{"compound": "ordered Zr₀.₅Ti₀.₅O₂", "space_group": "C2/m", "method": "r²SCAN", "volume [Å³/atom]": 13.0}